{"formula": "V_O–S complex near the a-HfO2/a-In2O3 interface", "case": "a-In2O3 side of interface 1, d = 2.4 Å", "xc": "hybrid DFT (HSE06)", "remark": "one site in one model; its depth differs with its charge; this method missed its lab check", "isotropic O-17 hyperfine coupling of the atom with the most spin (charge state +1) [MHz]": -83.7}
{"formula": "interstitial-type O defect near the interface of a monoclinic ZrO2(001) layer on non-crystalline SiO2", "case": "2.4 Å into the monoclinic ZrO2 from interface 1, bonded to 1 O at charge +2, bonded to 1 Si + 1 Zr at charge -2", "xc": "hybrid DFT (HSE06)", "remark": "one site in one model; the defect moves or rebonds away from this site; this method missed its lab check", "isotropic O-17 hyperfine coupling of the atom with the most spin (charge state +1) [MHz]": -42.3}
{"formula": "interstitial-type O defect near the interface of a monoclinic HfO2(001) layer on non-crystalline SiO2", "case": "2.1 Å into the monoclinic HfO2 from interface 1, bonded to 1 O at charge +2, bonded to 1 Hf + 2 Si at charge -2", "xc": "hybrid DFT (HSE06)", "remark": "one site in one model; the defect moves or rebonds away from this site; its depth differs with its charge; this method missed its lab check", "isotropic O-17 hyperfine coupling of the atom with the most spin (charge state +2) [MHz]": -41.2}
{"formula": "interstitial O near the interface of amorphous Al2O3 on amorphous In3GaZn2O8", "case": "2.8 Å into the amorphous In3GaZn2O8 from interface 1, bonded to 1 In + 1 O + 1 Zn at charge +2, bonded to 1 Al + 2 In + 1 Zn at charge -2", "xc": "hybrid DFT (HSE06)", "remark": "one site in one model; its depth differs with its charge; this method missed its lab check", "isotropic O-17 hyperfine coupling of the atom with the most spin (charge state -1) [MHz]": -45.7}